Calculated properties

compound & space group & system & functional & remark & result \\
\hline
solid CoCl2 & R-3m & etch reaction CoCl2(s) + HNMe2(g) → CoCl(NMe2)(g) + HCl(g) & rev-vdW-DF2//r2SCAN+rVV10 & only r2SCAN+rVV10 has a lab check's verdict & ΔE_rxn per atom removed (overall reaction) 2.60 eV \\
V_O near the m-HfO2(001)/a-SiO2 interface & - & 0.6 Å into the amorphous SiO2 from interface 1, total charge 0, reaction: the O vacancy + H2 → 2 H on its cations & HISS & one path at one site in one model; not checked against measurements & relative energy of the initial state (zero: separated neutral site and H2 gas molecule) 1.88 eV; final-state energy on the reaction path, measured from the unreacted neutral site and isolated H2 0.18 eV \\
aqueous half-reaction [MoOCl2(OH)(H2O)2] + H⁺ + e⁻ ⇌ [MoOCl2(H2O)3] & - & - & PBE0-D3(BJ)/SMD//B3LYP-D4 with no outer waters & the same calculation in ωB97M-V/SMD missed its lab check; the method's mean absolute error on like measurements is 0.38 V & standard reduction potential vs. SHE -0.22 V \\
dissociative electron ionisation of an isolated OsOF4 molecule into OsOF3⁺, atomic fluorine and 2 outgoing electrons & - & - & B2GP-PLYP-D3(BJ)//ωB97X-D3(BJ) & not checked against measurements & thermochemical onset at 0 K 14.22 eV \\
a-InGaZnO4 (cooling rate 3 K/ps) & - & Zn atom (neighbours O at 1.91, 1.94, 2.09, 2.17 and 2.29 Å; nearest metal Ga at 2.95 Å; 4.87 Å from the defect) at an O vacancy holding one H (charge 0; as H on metal; the missing O was bonded to 1 In, 1 Ga and 2 Zn; nearest metals Ga at 1.8 Å, Zn at 2.1 Å, In at 2.4 Å, Zn at 2.5 Å and Ga at 3.5 Å) & HSE06 on r2SCAN geometries & a learned potential made the glass; it may ionize in a larger cell; this form is never the stable one in HSE06 & atomic s spin population ρ_s in the PAW sphere 0.004 electrons; α minus β p-electron population in the atom's PAW sphere 0.003 electrons; local d spin magnetization in the PAW sphere 0.001 electrons \\
4H-CSi & - & defect pair of a N atom occupying a C lattice site and a B atom occupying a Si lattice site, 4H polytype, charge 0, on the Si site with 4 C at 1.89 to 1.90 Å and the C site with 4 Si at 1.88 to 1.90 Å, atom: Si with 1 N at 1.80 Å and 3 C at 1.88 Å, 1.8 Å from the defect & r²SCAN & - & ground-state partial charge on silicon from Bader analysis 2.81 e; defect-induced change in the Bader charge on silicon 0.07 e \\
Ti(CH3CH(CH3)OH)N adsorbed on N/Ti-terminated TiN(100) & - & - & optB88-vdW//rev-vdW-DF2 & the same calculation in rev-vdW-DF2 missed its lab check & formation energy (reference states: Ti(s), CH4(g), H2O(g), NH3(g), H2(g)) 1.60 eV \\
Co_3 cluster supported on a WSe2 monolayer & - & lowest-lying isomer found, unreacted with the support & PBEsol & the same calculation in r2SCAN+rVV10 missed its lab check; rests on an intact structure that is metastable against reacting with the surface & average adatom–adatom binding energy per atom of the cluster, isolated-adatom reference (positive = attractive) 0.39 eV; energy per atom above the bulk-metal reference 2.72 eV; cohesive energy per atom of the adsorbed cluster, including its bonding to the surface, vs. free atoms (positive = bound) 3.09 eV \\
Br-substituted bixbyite In2O3(111) (initially bare, 3.4 O nm⁻² replaced, 2 Br for each) & - & 1.78 nm² supercell & r2SCAN+rVV10 & a rebuilt layer, which a real surface needn't reach; from a provisional projection & mean ICOHP of the intact In–O back bonds before modification, for surface In bonded to 1 Br of the added atoms -3.52 eV; mean ICOHP of the intact In–O back bonds after modification, for surface In bonded to 1 added Br -3.61 eV \\
substitution step from [Si(OH)4] + C6H6O2 to [Si(C6H5O2)(OH)3] + H2O in water & - & ligand, in any protonation state: catecholate & PBE0-D3(BJ)/SMD//B3LYP-D4 with 12 explicit outer waters & not checked against measurements, and ωB97M-V/SMD's mean absolute error on binding constants is 1.8 log units & logarithm of the equilibrium constant (log_10 K) at 25 °C -3.7 \\
Ga2O3 in the amorphous phase & - & O atom (neighbours Ga at 1.85 Å (which has 4 O), Ga at 1.88 Å (4 O), Ga at 2.08 Å (5 O); 2.62 Å from the defect) at an O vacancy holding one H (charge 0; as H on metal; the missing O was bonded to 3 Ga; nearest metals Ga at 1.7 Å, Ga at 1.8 Å, Ga at 2.1 Å, Ga at 3.4 Å and Ga at 3.4 Å) & r²SCAN & not checked against measurements; a learned potential made the glass; this form is never the stable one in HSE06 & ¹⁷O Fermi contact term -26.2 MHz; principal ¹⁷O HFCC (smallest in magnitude) -19.9 MHz; principal value of A(¹⁷O) with the second-largest magnitude -20.1 MHz; principal ¹⁷O hyperfine coupling constant of largest magnitude -38.6 MHz \\
the Σ17 (334)[1-10] symmetric tilt grain boundary in fcc Au & - & - & r2SCAN + Landauer transport & this method missed its lab check; a lower structure may exist; may depend on the cell's size; the boundary changed form in its last relaxation & AR 0.186 fΩ m²; mean electron reflection probability 13.6 %; Landauer conductance divided by cross-sectional area 0.7318 ×10¹⁵ S/m² \\